| formula | space group | case | method | remark | result |
|---|---|---|---|---|---|
| Zn7S3Te4 | Imm2 | +3% shear strain between [001] and [100] | PBEsol | - | E_strain 2.459 meV per atom; shear stress τ 1.102 GPa |
| Y2CN2O2 | #164 | strained +2.25% in shear between [11-20] and [1-100] | SevenNet-l3i5 (machine-learned potential) | - | E_strain 1.015 meV per atom; shear stress τ 1.012 GPa |
| Ca2BaSeO6 | #148 | under biaxial strain of +2% in the (0001) plane | PBEsol | - | E_strain 7.463 meV per atom; average of the two in-plane principal stresses (tension taken as positive) 4.371 GPa |
| chalcopyrite CuBS2 | - | +2.25% equibiaxial strain in (100), other strain components zero | r2SCAN | - | E_strain 11.70 meV per atom; average of the two in-plane principal stresses (tension taken as positive) 5.646 GPa |
| indium(III) phosphide (InP) | - | under biaxial strain of +2% in the (110) plane | r2SCAN | - | E_strain 8.530 meV per atom; average of the two in-plane principal stresses (tension taken as positive) 2.606 GPa |
| TlMgRbF4 | #107 | under biaxial strain of +1.2% in the (001) plane | r2SCAN+D4 | - | E_strain 1.495 meV per atom; average of the two in-plane principal stresses (tension taken as positive) 1.204 GPa |
| AgHSe | #39 | under biaxial strain of +3% in the (100) plane | SCAN+rVV10 | - | E_strain 2.160 meV per atom; average of the two in-plane principal stresses (tension taken as positive) 0.650 GPa |
| Cd4SSeTe2 | R3m | -1% biaxial strain in the (0001) plane | PET-MAD-S 1.6 (machine-learned potential) | - | E_strain 1.496 meV per atom; average of the two in-plane principal stresses (tension taken as positive) -0.774 GPa |
| Cd4Zn2SeTe5 | #156 | under biaxial strain of +3% in the (0001) plane | PBEsol | - | E_strain 13.26 meV per atom; average of the two in-plane principal stresses (tension taken as positive) 2.209 GPa |
| In2BP3 | #119 | uniaxial strain ∥ [001]: +3% | PBEsol | - | E_strain 6.214 meV per atom; uniaxial stress σ (positive in tension) 3.455 GPa |
| Si2CGe | Pmm2 | -1.5% uniaxial strain along [010] | r2SCAN | doubtful | E_strain 2.250 meV per atom |
| ordered In0.25Ga0.75As | #25 | under biaxial strain of -0.5% in the (010) plane | AM05 | - | E_strain 0.504 meV per atom; average of the two in-plane principal stresses (tension taken as positive) -0.673 GPa |
| Cu2ZnSnS4 | I-4 | -4.5% uniaxial strain along [001], other dimensions held | PET-OMat-S+D3(BJ) (machine-learned potential) | - | E_strain 12.67 meV per atom; uniaxial stress σ (positive in tension) -4.704 GPa |
| Al4NAs3 | #38 | under biaxial strain of +1% in the (010) plane | GFN1-xTB (tight binding) | doubtful: it relaxed to a cell whose proportions differ from the given one's by over 8% | E_strain 0.992 meV per atom; average of the two in-plane principal stresses (tension taken as positive) 0.808 GPa |
| laitakarite (Bi4Se3) | R-3m | -1.5% uniaxial strain along [1-100] | r2SCAN+D3(BJ) | - | E_strain 1.136 meV per atom; uniaxial stress σ (positive in tension) -0.729 GPa |
| wurtzite beryllia | - | +2% equibiaxial strain in (10-10), other strain components zero | r2SCAN | - | E_strain 9.334 meV per atom; average of the two in-plane principal stresses (tension taken as positive) 10.47 GPa |
| Mo4W3Ta | #47 | under biaxial strain of -1.5% in the (100) plane | EAM (force field) | - | E_strain 10.76 meV per atom; average of the two in-plane principal stresses (tension taken as positive) -7.144 GPa |
| dicopper tin trisulfide (Cu2SnS3) | #9 | under uniaxial strain of +1% in the [001] direction, other dimensions fixed | MACE-MPA-0+D3(BJ) (machine-learned potential) | - | E_strain 0.646 meV per atom; uniaxial stress σ (positive in tension) 1.055 GPa |
| zinc metagermanate (ZnGeO3) | #38 | uniaxial strain ∥ [010]: +0.8% | r2SCAN | - | E_strain 0.591 meV per atom; uniaxial stress σ (positive in tension) 1.676 GPa |
| Co2TaTiSi2 | #38 | under biaxial strain of -1.2% in the (010) plane | PET-OMat-S (machine-learned potential) | - | E_strain 1.561 meV per atom; average of the two in-plane principal stresses (tension taken as positive) -1.103 GPa |
| Zr2Hf | #191 | under biaxial strain of -0.5% in the (0001) plane | SevenNet-l3i5 (machine-learned potential) | - | E_strain 0.764 meV per atom; average of the two in-plane principal stresses (tension taken as positive) -1.089 GPa |
| Mg2CaH6 | #123 | under biaxial strain of +1.6% in the (110) plane | LDA | - | E_strain 1.832 meV per atom; average of the two in-plane principal stresses (tension taken as positive) 1.756 GPa |
| C2BiO3 | C2/m | -2.4% biaxial strain in the (100) plane, other dimensions held | r2SCAN+D3(BJ) | - | E_strain 9.781 meV per atom; average of the two in-plane principal stresses (tension taken as positive) -4.976 GPa |
| cesium lead tribromide (CsPbBr3) | #167 | under biaxial strain of -3% in the (0001) plane | r2SCAN | - | E_strain 6.666 meV per atom; average of the two in-plane principal stresses (tension taken as positive) -0.846 GPa |
| ordered Mg0.5Hg0.5S | #156 | under uniaxial strain of +2.25% in the [1-100] direction, other dimensions fixed | PET-OMAD-S (machine-learned potential) | - | E_strain 3.003 meV per atom; uniaxial stress σ (positive in tension) 1.766 GPa |
| ZnHg3SeTe3 | #25 | under biaxial strain of +1.6% in the (001) plane | r2SCAN | - | E_strain 2.112 meV per atom; average of the two in-plane principal stresses (tension taken as positive) 0.622 GPa |
| Sr2ZnO3 | Pnma | +1% biaxial strain in the (100) plane | r2SCAN | - | E_strain 1.395 meV per atom; average of the two in-plane principal stresses (tension taken as positive) 1.500 GPa |
| Nb5TaS6 | #162 | under biaxial strain of +2% in the (0001) plane | LDA | doubtful | E_strain 11.30 meV per atom |
| CdSnTe2 | #156 | under biaxial strain of +3% in the (0001) plane | r2SCAN+rVV10 | - | E_strain 10.96 meV per atom; average of the two in-plane principal stresses (tension taken as positive) 1.563 GPa |
| ordered Cd0.2Mg0.8O | #119 | strained +6.75% in shear between [001] and [100] | r2SCAN | - | E_strain 11.01 meV per atom; shear stress τ 4.176 GPa |
| HfSiC2 | P3m1 | +0.5% uniaxial strain along [0001] | OFR2 | - | E_strain 0.166 meV per atom; uniaxial stress σ (positive in tension) 0.861 GPa |
| 3R-molybdenum disulphide | - | uniaxial strain ∥ [1-100]: -2% | GFN1-xTB (tight binding) | doubtful: it relaxed to a cell whose proportions differ from the given one's by over 8% | E_strain 3.185 meV per atom; uniaxial stress σ (positive in tension) -2.895 GPa |